{"formula": "clean Co(0001) surface", "case": "surface Co atom (bonded to 9 Co, and to C and O of the adsorbate; level with the adsorbate-free surface's top heavy atom; one of 2 alike) beside intact adsorbed CoCp(CO)2, adsorbate coverage of 1.19 per nm²", "xc": "r²SCAN+rVV10", "shortest Co–Co bond [Å]": 2.41, "length of the longest cobalt–cobalt bond [Å]": 2.52, "d(Co–C_ads) [Å]": 2.04, "d(Co–O_ads) [Å]": 2.15}